monolayer WSTe stacked on monolayer Mo<sub>0.25</sub>W<sub>0.75</sub>Se<sub>2</sub>; r²SCAN+rVV10 with HSE06 band edges (remark: this method failed a lab check: barrier for holes); valence band offset (bottom layer relative to the top layer) -0.651 eV
P4132 Ta3Al2C(100) on Im-3m W(100); r²SCAN+rVV10; interface separation energy 6.52 J/m^2; shortest distance across the interface 2.09 angstrom; contact potential -0.0337 eV
lanthanum oxide (110) [Ia-3] with an YAg (110) [Pm-3m] overlayer; r²SCAN+rVV10; shortest distance across the interface 2.14 angstrom; interface dipole potential 2.70 eV
cadmium silicon arsenide (110) [I-42d] with a Ni<sub>3</sub>Sn<sub>4</sub> (100) [C2/m] overlayer; r²SCAN+rVV10 (remark: this method failed a lab check: work of separation); interface separation energy 1.80 J/m^2
indium vanadate (011) [Cmcm] with a palladium (100) [Fm-3m] overlayer; r²SCAN+rVV10 (remark: this method failed a lab check: work of separation); interface separation energy 1.31 J/m^2
Fm-3m Pt(110) on I4mm Pb2ZrTiO6(110) [perovskite (100)]; r²SCAN+rVV10 (remark: this method failed a lab check: work of separation); interface separation energy 1.69 J/m^2
LiC (011) [Immm] with a Mg<sub>3</sub>NF<sub>3</sub> (100) [Pm-3m] overlayer; r²SCAN+rVV10; interface separation energy 0.757 J/m^2; shortest distance across the interface 1.89 angstrom; interface dipole potential -0.0147 eV
Fm-3m Co2FeGa(110) on Pnma MoO3(100); r²SCAN+rVV10; shortest distance across the interface 1.93 angstrom; interface dipole potential -1.83 eV
NaRhO<sub>2</sub> (10-14) [R-3m]/tin dioxide (100) [P4<sub>2</sub>/mnm] heterostructure; r²SCAN+rVV10 with HSE06 band edges; valence band offset (film relative to the substrate) 1.99 eV; conduction band offset (film relative to the substrate) 2.39 eV
Fm-3m Al(100) on P21/c ZnAs2(100); r²SCAN+rVV10; shortest distance across the interface 2.56 angstrom; interface dipole potential 0.0352 eV
P21/c Mg3P2O8(011) on Pm-3m Sr3BiN(110); r²SCAN+rVV10 with HSE06 band edges; valence band offset (film relative to the substrate) -6.06 eV; conduction band offset (film relative to the substrate) 0.457 eV
Cmcm ScGe(111) on Im-3m W(110); r²SCAN+rVV10; interface separation energy 4.02 J/m^2; shortest distance across the interface 2.61 angstrom; contact potential -0.786 eV
tin dioxide (100) [P4<sub>2</sub>/mnm] with a lead telluride (110) [Fm-3m] overlayer, lattice match 3; r²SCAN+rVV10; interface separation energy 0.966 J/m^2; shortest distance across the interface 2.46 angstrom; interface dipole potential -1.43 eV
LiPd<sub>2</sub>Pt (Cmmm, No. 65); DFT (r2SCAN); total magnetic moment per atom 0.00 Bohr magnetons per atom
Fm-3m SrSe(100) on Fm-3m CaTe(100), fit 2; r²SCAN+rVV10 with HSE06 band edges; valence band offset (film relative to the substrate) -0.706 eV; conduction band offset (film relative to the substrate) 0.209 eV
Fm-3m Ir(110) on Pa-3 RuTe2(110); r²SCAN+rVV10; shortest distance across the interface 2.45 angstrom; interface dipole potential 0.524 eV
Pnma ZrGe(001) on P63/mmc MoTe2(0001); r²SCAN+rVV10 (remark: this method failed a lab check: work of separation); interface separation energy 0.673 J/m^2
Yb<sub>3</sub>Si<sub>5</sub>/SiGe (100) metal-semiconductor junction; DFT (r2SCAN); interfacial energy σ 0.573 J/m^2
R-3m RbSmO2(10-14) on I-42d CuGaS2(110); r²SCAN+rVV10 with HSE06 band edges (remark: 4f levels left out); valence band offset (film relative to the substrate) -0.673 eV; conduction band offset (film relative to the substrate) 2.03 eV
P63/mmc Zr(0001) on Pnnm FeP2(001); r²SCAN+rVV10; shortest distance across the interface 2.47 angstrom; interface dipole potential -0.482 eV
Bi<sub>2</sub>Al<sub>4</sub>O<sub>9</sub> (010) [Pbam]/SiGe (110) [F-43m] heterostructure; r²SCAN+rVV10 with HSE06 band edges; valence band offset (film relative to the substrate) -3.16 eV; conduction band offset (film relative to the substrate) -0.304 eV
nickel subsulfide (21-31) [R32]/disilicon dinitride oxide (110) [Cmc2<sub>1</sub>]; r²SCAN+rVV10 with HSE06 band edges (remark: this method failed a lab check: a barrier's change between two metals on one substrate); electron barrier height 4.54 eV; hole barrier height 2.11 eV
copper gallium diselenide (110) [I-42d] with a potassium hexafluorosilicate (110) [Fm-3m] overlayer; r²SCAN+rVV10; interface separation energy 0.233 J/m^2; shortest distance across the interface 2.15 angstrom; interface dipole potential -0.675 eV
aluminum (111) [Fm-3m]/tribarium silicate (112) [I4/mcm]; r²SCAN+rVV10 with HSE06 band edges (remark: this method failed a lab check: a barrier's change between two metals on one substrate); electron barrier height 3.74 eV; hole barrier height 1.20 eV